{"formula": "ZnTe", "sg": "No. 216", "case": "substitutional Co impurity at the Zn site (CoZn), 1 in every 27 substituted", "xc": "r2SCAN+rVV10", "total spin moment per cell [μB]": 3, "maximum site-projected spin moment [μB]": 2.348}
{"formula": "Cu3AsS4", "sg": "No. 215", "case": "substitutional Co impurity at the Cu site (CoCu), 1 in every 12 substituted", "xc": "PBEsol", "remark": "doubtful", "total spin moment per cell [μB]": 1.91}
{"formula": "HfSnPt2Se8", "sg": "No. 10", "case": "substitutional Fe impurity at the Pt site (FePt) (site 2 of 2), 1 in every 4 substituted", "xc": "MS2", "total spin moment per cell [μB]": 1.901, "maximum site-projected spin moment [μB]": 1.731}
{"formula": "LiLa2RuO6", "sg": "No. 12", "case": "substitutional Co impurity at the Ru site (CoRu), 1 in every 4 substituted", "xc": "PBEsol", "remark": "not the ground state; doubtful: the moment doesn't fit the electron count, so bands are partly filled on this k-mesh", "total spin moment per cell [μB]": 8.866, "maximum site-projected spin moment [μB]": 1.374}
{"formula": "chalcopyrite AgInSe2", "case": "substitutional Ti impurity at the In site (TiIn), 1 in every 8 substituted", "xc": "WC", "total spin moment per cell [μB]": 0.923, "maximum site-projected spin moment [μB]": 0.821}
{"formula": "YSc5AlN7", "sg": "No. 8", "case": "neutral Sc-site vacancy (VSc) (site 3 of 5), 42-site supercell", "xc": "AK13", "remark": "doubtful: the moment doesn't fit the electron count, so bands are partly filled on this k-mesh", "total spin moment per cell [μB]": 1.254, "maximum site-projected spin moment [μB]": 0.554}
{"formula": "Sr2MnFeO6", "sg": "No. 123", "case": "neutral Mn-on-Fe antisite (MnFe), 40-site supercell", "xc": "HSE12s", "total spin moment per cell [μB]": 27, "maximum site-projected spin moment [μB]": 3.869}
{"formula": "InGa3Al2P6", "sg": "C2", "case": "neutral P interstitial, 36-atom cell", "xc": "BEEF-vdW", "total spin moment per cell [μB]": 1, "maximum site-projected spin moment [μB]": 0.174}